Simulation summary

With PBEsol, we obtain for CaB₂C₂ in Pnnm an electronic DOS in a window of about ±0.2 eV centered on the Fermi energy of 0.077 states/eV per atom.